DFT (r2SCAN) predicts that BaSr₃Hg₄In₄ (space group Pm) (on the lattice of BaSr3Zn4In4) has a lowest q = 0 optical phonon frequency ν_opt (minus sign if imaginary) of 43.10 cm^-1.
DFT (r2SCAN) predicts that MgAu₂SiSe₄ (space group Pmn2₁) has a lowest q = 0 optical phonon frequency ν_opt (minus sign if imaginary) of 25.49 cm^-1, an average high-frequency dielectric constant of 6.961 and a directionally averaged long-wavelength refractive index of 2.639.
PET-MAD-S 1.6 (machine-learned potential) predicts that CaSnTe2 (space group P4/mmm) has a lowest q = 0 optical phonon frequency ν_opt (minus sign if imaginary) of -34.76 cm^-1.
DFT (PBEsol) gives Mg₃Zn₂Se₅ (space group I4̄m2) (+2% uniaxial strain along [110]) a lowest q = 0 optical phonon frequency ν_opt (minus sign if imaginary) of 46.08 cm^-1, an average high-frequency dielectric constant of 5.690 and a directionally averaged long-wavelength refractive index of 2.385.
DFT (PBEsol) gives Ti4IrRh (space group P4/mmm) a lowest q = 0 optical phonon frequency ν_opt (minus sign if imaginary) of 102.0 cm^-1, a basal-plane ρe-ph at 300 K of 8.464 micro-ohm cm, a ρph(300 K) along c of 14.98 micro-ohm cm, an e-ph coupling constant of 0.150 and an electron mean free path at 300 K of 16.00 nm.
DFT (PBEsol) predicts that CaGa₂B₂O₇ (space group R32) (at 2 GPa) has a lowest q = 0 optical phonon frequency ν_opt (minus sign if imaginary) of -88.12 cm^-1, an average high-frequency dielectric constant of 2.753, a directionally averaged long-wavelength refractive index of 1.659 and a Δn (ne − no) of -0.050.
CHGNet 0.3.0+D3(BJ) (machine-learned potential) predicts that Mg2HgZn2O5 (space group R3m) has a lowest q = 0 optical phonon frequency ν_opt (minus sign if imaginary) of 31.69 cm^-1.
DFT (PBEsol) predicts that L21 Co₂MnGa (+2% biaxial strain in the (111) plane, other dimensions held) has a lowest q = 0 optical phonon frequency ν_opt (minus sign if imaginary) of 209.2 cm^-1.
SevenNet-0 (machine-learned potential) gives TaSi (space group Pnma) (+1% uniaxial strain along [001], other dimensions held) a lowest q = 0 optical phonon frequency ν_opt (minus sign if imaginary) of 40.45 cm^-1.
PET-OMat-S (machine-learned potential) predicts that Zr2Ni2Sn (space group Cmmm) has a lowest q = 0 optical phonon frequency ν_opt (minus sign if imaginary) of 93.91 cm^-1.
HISS+SOC gives Zr₂Ge (space group I4/mcm) a lowest q = 0 optical phonon frequency ν_opt (minus sign if imaginary) of 130.0 cm^-1.
GFN1-xTB (tight binding) gives SnBi2Te4 (space group R-3m) a lowest q = 0 optical phonon frequency ν_opt (minus sign if imaginary) of 29.74 cm^-1.